First-principles data

Within DFT-PBEsol, monoclinic Cd2MgSTe2 in #8 is found to have a lowest optical phonon frequency at Γ (imaginary shown as negative) of 39.43 cm^-1. Within DFT-r2SCAN, tetragonal Pd12Hf3Mg in #123 (remark: doubtful) is found to have a DOS within ~0.4 eV of EF of 0.357 states/eV per atom. the rhombohedral BiKSSe (11-20) surface in #160 (t_film = 10.4 Å) was studied in HSE12s, where its IP equals 4.89 eV. Within DFT-r2SCAN, cubic ordered TiMn4Al0.75Ga0.25 in #215 is found to have an E_f of 0.06 eV per atom. the tetragonal Ag2Ca3 (100) surface in #127 (t_film = 4.0 Å) was studied in DFT-r2SCAN, where its average nearest-neighbor distance ⟨dNN⟩ equals 2.900 Å, its geometric slab thickness excluding atomic radii equals 3.075 Å and its separation of the closest pair of atoms equals 2.672 Å. Within DFT-PBEsol, the orthorhombic Ni2Ti4P3 (010) surface in #38 (t_film = 10.7 Å) is found to have an E_surf of 2.42 J/m2. The point defect Al_Sn in rhombohedral SnPb4Se5 in #166 (1 out of 4) was studied in DFT-r2SCAN, where its theoretical largest energy gap near the Fermi level equals 0.519 eV and its theoretical energy gap between occupied and unoccupied states equals 0.000 eV. Ca4AuSnN2 in Amm2 was studied in DFT-r2SCAN, where its theoretical VBM–CBM gap equals 0.00 eV.